Q: What does rev-vdW-DF2 give for RhV4(001) surface (space group C2/m, #12) (15.7 Å film) (remark: doubtful: it includes the strain energy of another functional's geometry)?
A: The surface energy is 3.10 J/m2.

Q: What does HSE06 give for Ni2SeTe2(001) surface (space group P-1, #2) (9.9 Å film)?
A: The workfunction is 4.86 eV.

Q: What does PET-OMat-S (machine-learned potential) give for Ru4FeIr4 (space group I4/mmm)?
A: The average volume per atom is 13.8 Å3/atom.

Q: What does r2SCAN give for the (110) surface of Ti2TaNbC4 (space group P4mm) (4.4 Å film)?
A: The N(E) within ~0.2 eV of EF is 0.357 states/eV per atom.

Q: What does PBEsol give for Al3Ni2IrY3 (space group P-62m, #189)?
A: The N(E) within ~0.2 eV of EF is 0.793 states/eV per atom, the G_VRH is 34.69 GPa, the E_VRH is 93.93 GPa, the elastic stiffness constant C11 is 142.4 GPa, the elastic stiffness constant C12 is 77.18 GPa and the elastic stiffness constant C13 is 97.46 GPa.

Task: estimate the HSE06 result for the (110) surface of Sc5NiAg4 (space group P4/mmm) (9.3 Å film).
Answer: N(E) within ~0.2 eV of EF 0.725 states/eV per atom

Q: What does r²SCAN+SOC give for Cu3Ti-type SnCu3(001) surface (4.8 Å film)?
A: The workfunction is 4.56 eV.

Q: What does HISS give for a (110) film of Sc2HfCu (about 9 Å thick (on the ordered crystal's own axes), with Mn for the outermost Cu)?
A: The net magnetic moment μ is 0.31 μB/atom.

Task: estimate the r2SCAN result for the (001) surface of YCu4P2 (space group P42/mnm) (5.6 Å film).
Answer: workfunction 4.16 eV

Task: estimate the LDA result for a sheet of Sn3S4Se2 (space group C2/m) (2 layers).
Answer: computed Eg^dir 0.845 eV

Q: What does r2SCAN give for a neutral Y vacancy (VY) (next to 3 Si and 3 Te) in Y8Si3Te4Se (space group R-3m, #166) (32-atom cell)?
A: The N(E) within ~0.4 eV of EF is 0.281 states/eV per atom.

Task: estimate the SevenNet-l3i5 (machine-learned potential) result for GaGeSb (space group R-3m).
Answer: G_VRH 17.73 GPa, E_VRH 46.80 GPa, elastic stiffness constant C11 66.53 GPa, elastic stiffness constant C12 31.37 GPa, elastic stiffness constant C13 30.52 GPa and elastic stiffness constant C33 71.08 GPa

Q: What does HSE06 give for the (110) surface of HfSnS3Se (space group Imm2) (15.6 Å film)?
A: The computed band gap is 1.43 eV.

Q: What does optB88-vdW give for a neutral Sb-on-Ga antisite (SbGa) (site 2 of 6) in Ga6InAs4Sb3 (space group P1, #1) (28-atom cell, from the pure elements) (remark: doubtful: it includes the strain energy of another functional's geometry)?
A: The energy of formation is 2.11 eV.

Q: What does HSE06 give for P substituting for S (next to 2 Cu and 1 V) in RbCu2VS4 (space group Ama2) (1 in 16)?
A: The lattice parameter along the a axis is 7.561 Å, the unit-cell edge length b is 18.55 Å, the lattice constant c is 5.449 Å, the average distance from the dopant site to its 3 nearest neighbors is 2.253 Å and the ΔV_atom/V_atom is 0.324 %.

Q: What does PBEsol give for Bi2Mg4N(100) surface (space group I4/mmm, #139) (4.3 Å film)?
A: The computed band gap is 0.00 eV.